DFT results

Compound & System & Functional & Remark & Result \\
\hline
densified amorphous SiO2 & reaction Si-O + HCl → Si-Cl + H-O of one molecule with one Si-O bond, at one 1.65 Å bond picked for a low product, with the attacked Si bonded to 4 O, and the leaving O to 2 Si at an angle of 123° to the bond & r2SCAN+rVV10 & this method missed its lab check on reaction energies; the glass is a bond-switching model & Δ$_r$G at 25 °C and gas partial pressures of 1 bar each 0.26 eV; Δ$_r$G at 400 °C and gas partial pressures of 1 bar each 0.81 eV; Δ$_r$G at 900 °C and gas partial pressures of 1 bar each 1.51 eV \\
porous organosilicate glass (SiCOH) with two methyl groups to three Si (modelled as Si27C18O45H54) & reaction Si-CH3 + CH3OH → Si-OCH3 + CH4 of one molecule with one Si-CH3 bond, at one 1.85 Å bond picked for a low product, with the attacked Si bonded to 3 O and 1 C, and the leaving C to 3 H and 1 Si at angles of 111°, 111° and 112° to the bond & r2SCAN+rVV10 & this method missed its lab check on reaction energies; the glass is a bond-switching model & Gibbs free energy of reaction at 25 °C with the byproduct released to the gas phase and each gas at 1 bar -1.23 eV; Gibbs free energy of reaction at 400 °C with the byproduct released to the gas phase and each gas at 1 bar -1.14 eV; Gibbs free energy of reaction at 900 °C with the byproduct released to the gas phase and each gas at 1 bar -1.01 eV \\
CaMgSi$_2$O$_6$ in the amorphous state & reaction Mg-O + HF → Mg-F + H-O of one molecule with one Mg-O bond, one 1.9 Å bond chosen for a low-energy saddle point, first coordination shell 4 O around the attacked Mg and 1 Si + 1 Mg around the leaving O, whose bond angle is 141° & r2SCAN+rVV10 & this method missed its lab check on reaction energies; a learned potential made the glass; other bonds change too; the search is unsure in glasses with a metal; the molecule falls apart with no barrier; the attacked bond doesn't fully break & Δ$_r$G at 25 °C and gas partial pressures of 1 bar each -0.72 eV; Δ$_r$G at 400 °C and gas partial pressures of 1 bar each -0.13 eV; Δ$_r$G at 900 °C and gas partial pressures of 1 bar each 0.63 eV \\
Ga$_2$O$_3$ in the amorphous state & reaction Ga-O + HBr → Ga-Br + H-O of one molecule with one Ga-O bond, for one representative 1.84 Å Ga–O bond, attacked Ga coordinated by 4 O, leaving O by 3 Ga, at 114° and 114° to the breaking bond & r2SCAN+rVV10 & this method missed its lab check on reaction energies; a learned potential made the glass; other bonds change too; the search is unsure in glasses with a metal; the molecule falls apart with no barrier; the attacked bond doesn't fully break; includes a lasting rearrangement of the glass & Δ$_r$G at 25 °C and gas partial pressures of 1 bar each 1.91 eV; Δ$_r$G at 400 °C and gas partial pressures of 1 bar each 2.55 eV; Δ$_r$G at 900 °C and gas partial pressures of 1 bar each 3.38 eV \\
amorphous Si4O5N2 & reaction Si-O + HBr → Si-Br + H-O of one molecule with one Si-O bond, at one 1.61 Å bond picked as typical, with the attacked Si bonded to 3 O and 1 N, and the leaving O to 2 Si at an angle of 149° to the bond & r2SCAN+rVV10 & this method missed its lab check on reaction energies; a learned potential made the glass; the attacked bond doesn't fully break & Δ$_r$G at 25 °C and gas partial pressures of 1 bar each 2.54 eV; Δ$_r$G at 400 °C and gas partial pressures of 1 bar each 3.15 eV; Δ$_r$G at 900 °C and gas partial pressures of 1 bar each 3.95 eV \\
SrTiO$_3$ in the amorphous state & reaction Ti-O + NH3 → Ti-NH2 + H-O of one molecule with one Ti-O bond, one site chosen for a low-lying TS, bond length 1.77 Å, attacked Ti neighbors: 5 O, leaving O neighbors: 1 Ti + 3 Sr, angles to the bond: 91°, 100°, 147° & r2SCAN+rVV10 & this method missed its lab check on reaction energies; a learned potential made the glass; other bonds change too; the search is unsure in glasses with a metal; the attacked bond doesn't fully break & Δ$_r$G at 25 °C and gas partial pressures of 1 bar each 0.59 eV; Δ$_r$G at 400 °C and gas partial pressures of 1 bar each 1.23 eV; Δ$_r$G at 900 °C and gas partial pressures of 1 bar each 2.03 eV \\
BPSG with an atomic ratio B:P:Si = 3:2:14 (modeled as Si$_{28}$B$_6$P$_4$O$_{75}$) & reaction B-O + CH3OH → B-OCH3 + H-O of one molecule with one B-O bond, B–O scission at a site chosen as representative, 1.35 Å bond, target B bound to 3 O, leaving-group O shared by 1 B and 1 Si with a bridging angle of 149° & r2SCAN+rVV10 & this method missed its lab check on reaction energies; the glass is a bond-switching model; the attacked bond doesn't fully break; the energy may include a settling of the glass & Δ$_r$G at 25 °C and gas partial pressures of 1 bar each 0.61 eV; Δ$_r$G at 400 °C and gas partial pressures of 1 bar each 1.36 eV; Δ$_r$G at 900 °C and gas partial pressures of 1 bar each 2.32 eV \\
Ta$_3$N$_5$ in the amorphous state & reaction Ta-N + HCl → Ta-Cl + H-N of one molecule with one Ta-N bond, for one 2.12 Å bond chosen as representative, with 6 N around the Ta under attack and 4 Ta around the leaving N, at 88°, 99° and 171° to the bond & r2SCAN+rVV10 & this method missed its lab check on reaction energies; a learned potential made the glass; other bonds change too; the search is unsure in glasses with a metal; the molecule splits at another bond first; the attacked bond doesn't fully break & Δ$_r$G at 25 °C and gas partial pressures of 1 bar each 2.08 eV; Δ$_r$G at 400 °C and gas partial pressures of 1 bar each 2.72 eV; Δ$_r$G at 900 °C and gas partial pressures of 1 bar each 3.54 eV \\
PSG with a cation fraction P/(P + Si) of 1/9 (model Si$_{32}$P$_4$O$_{74}$) & reaction Si-O + H2S → Si-SH + H-O of one molecule with one Si-O bond, one bond selected for low E$_{product}$, r = 1.63 Å, θ(Si–O–Si) = 137°, nearest neighbors of attacked Si: 4 O, of leaving O: 2 Si & r2SCAN+rVV10 & this method missed its lab check on reaction energies; the glass is a bond-switching model & Δ$_r$G at 25 °C and gas partial pressures of 1 bar each 0.67 eV; Δ$_r$G at 400 °C and gas partial pressures of 1 bar each 1.26 eV; Δ$_r$G at 900 °C and gas partial pressures of 1 bar each 1.99 eV \\
ZnSnO$_3$ in the amorphous state & reaction Sn-O + H2 → Sn-H + H-O of one molecule with one Sn-O bond, a single bond of length 1.96 Å selected for low TS energy, target Sn bound to 5 O, departing O bound to 2 Zn plus 1 Sn at 104° and 124° from the bond & r2SCAN+rVV10 & this method missed its lab check on reaction energies; a learned potential made the glass; the search is unsure in glasses with a metal; reducing the cations instead may be far more favourable; the attacked bond doesn't fully break; the energy may include a settling of the glass & Δ$_r$G at 25 °C and gas partial pressures of 1 bar each 0.90 eV; Δ$_r$G at 400 °C and gas partial pressures of 1 bar each 1.40 eV; Δ$_r$G at 900 °C and gas partial pressures of 1 bar each 2.07 eV \\
amorphous TiO2 & reaction Ti-O + HCl → Ti-Cl + H-O of one molecule with one Ti-O bond, at one 1.92 Å bond picked for a low transition state, with the attacked Ti bonded to 5 O, and the leaving O to 3 Ti at angles of 101° and 131° to the bond & r2SCAN+rVV10 & this method missed its lab check on reaction energies; a learned potential made the glass; other bonds change too; the search is unsure in glasses with a metal; the attacked bond doesn't fully break & Δ$_r$G at 25 °C and gas partial pressures of 1 bar each 0.58 eV; Δ$_r$G at 400 °C and gas partial pressures of 1 bar each 1.17 eV; Δ$_r$G at 900 °C and gas partial pressures of 1 bar each 1.94 eV \\
fluorinated silicate glass (SiOF) containing 7 at.% F (Si$_{36}$F$_8$O$_{68}$ cell) & reaction Si-O + HBr → Si-Br + H-O of one molecule with one Si-O bond, for a single 1.62 Å bond selected for its low transition-state energy, attacked Si coordinated by 1 F and 3 O, leaving O by 2 Si, Si–O–Si angle 133° & r2SCAN+rVV10 & this method missed its lab check on reaction energies; the glass is a bond-switching model & Δ$_r$G at 25 °C and gas partial pressures of 1 bar each 0.72 eV; Δ$_r$G at 400 °C and gas partial pressures of 1 bar each 1.27 eV; Δ$_r$G at 900 °C and gas partial pressures of 1 bar each 1.97 eV \\
TiSi$_2$O$_6$ in the amorphous state & reaction Si-O + NH3 → Si-NH2 + H-O of one molecule with one Si-O bond, attack at the Si of one SiO4 unit, 1.61 Å bond taken as typical, leaving O shared by 2 Si with a bridging angle of 134° & r2SCAN+rVV10 & this method missed its lab check on reaction energies; a learned potential made the glass; other bonds change too; the search is unsure in glasses with a metal; the attacked bond doesn't fully break; counted from a lower form of the glass & Δ$_r$G at 25 °C and gas partial pressures of 1 bar each 1.46 eV; Δ$_r$G at 400 °C and gas partial pressures of 1 bar each 2.11 eV; Δ$_r$G at 900 °C and gas partial pressures of 1 bar each 2.93 eV \\
amorphous MgAl2O4 & reaction Al-O + HF → Al-F + H-O of one molecule with one Al-O bond, at one 1.84 Å bond picked for a low transition state, with the attacked Al bonded to 5 O, and the leaving O to 2 Al and 1 Mg at angles of 94° and 141° to the bond & r2SCAN+rVV10 & this method missed its lab check on reaction energies; a learned potential made the glass; other bonds change too; the search is unsure in glasses with a metal; the attacked bond doesn't fully break & Δ$_r$G at 25 °C and gas partial pressures of 1 bar each -0.89 eV; Δ$_r$G at 400 °C and gas partial pressures of 1 bar each -0.32 eV; Δ$_r$G at 900 °C and gas partial pressures of 1 bar each 0.42 eV \\
LaAlO$_3$ in the amorphous state & reaction La-O + HBr → La-Br + H-O of one molecule with one La-O bond, for one 2.36 Å bond chosen as representative, with 8 O around the La under attack and 4 La around the leaving O, at 106°, 106° and 112° to the bond & r2SCAN+rVV10 & this method missed its lab check on reaction energies; a learned potential made the glass; other bonds change too; the search is unsure in glasses with a metal; the molecule falls apart with no barrier; the attacked bond doesn't fully break; includes a lasting rearrangement of the glass & Δ$_r$G at 25 °C and gas partial pressures of 1 bar each 1.44 eV; Δ$_r$G at 400 °C and gas partial pressures of 1 bar each 2.05 eV; Δ$_r$G at 900 °C and gas partial pressures of 1 bar each 2.84 eV \\
GeSe$_2$ in the amorphous state & reaction Se-Se + HBr → Se-Br + H-Se of one molecule with one Se-Se bond, at one 2.34 Å bond picked for a low transition state and for a low product, with the attacked Se bonded to 1 Se and 1 Ge, and the leaving Se to 1 Se and 1 Ge at an angle of 101° to the bond & r2SCAN+rVV10 & this method missed its lab check on reaction energies; a learned potential made the glass; counted from a lower form of the glass & Δ$_r$G at 25 °C and gas partial pressures of 1 bar each 0.35 eV; Δ$_r$G at 400 °C and gas partial pressures of 1 bar each 0.89 eV; Δ$_r$G at 900 °C and gas partial pressures of 1 bar each 1.57 eV \\
ZrO$_2$ in the amorphous state & reaction Zr-O + CH3OH → Zr-OCH3 + H-O of one molecule with one Zr-O bond, for one representative 2.13 Å Zr–O bond, attacked Zr coordinated by 6 O, leaving O by 3 Zr, at 110° and 143° to the breaking bond & r2SCAN+rVV10 & this method missed its lab check on reaction energies; a learned potential made the glass; other bonds change too; the search is unsure in glasses with a metal; the molecule splits at another bond first; the attacked bond doesn't fully break & Δ$_r$G at 25 °C and gas partial pressures of 1 bar each 2.83 eV; Δ$_r$G at 400 °C and gas partial pressures of 1 bar each 3.64 eV; Δ$_r$G at 900 °C and gas partial pressures of 1 bar each 4.68 eV \\
Y$_2$O$_3$ in the amorphous state & reaction Y-O + HBr → Y-Br + H-O of one molecule with one Y-O bond, a single bond of length 2.2 Å selected for low TS energy, target Y bound to 6 O, departing O bound to 4 Y at 92°, 113° and 136° from the bond & r2SCAN+rVV10 & this method missed its lab check on reaction energies; a learned potential made the glass; other bonds change too; the search is unsure in glasses with a metal; the molecule falls apart with no barrier; includes a lasting rearrangement of the glass & Δ$_r$G at 25 °C and gas partial pressures of 1 bar each -0.74 eV; Δ$_r$G at 400 °C and gas partial pressures of 1 bar each -0.14 eV; Δ$_r$G at 900 °C and gas partial pressures of 1 bar each 0.64 eV \\